First-principles data

AuInPdZn (F-43m) was studied in r2SCAN, where its absorptive part of the interband relative permittivity at 3 eV equals 11 and its absorptive part of the interband relative permittivity at 5 eV equals 5.3.